Calculated properties

According to PBEsol, Zr₃HfO₈ in #25 (shear strain of +1.5% between the [100] and [010] directions) (remark: doubtful) has a mh* (harmonic average over directions) of 1.776 m0.
According to PBEsol, In₂ScAlO₆ in #12 has a mh* (harmonic average over directions) of 1.218 m0, a Voigt–Reuss–Hill shear modulus of 89.05 GPa, a Young's modulus (Voigt–Reuss–Hill average) of 229.2 GPa, a polycrystalline Poisson's ratio ν (Hill average) of 0.287 and a polycrystalline longitudinal sound velocity of 7.043 km/s.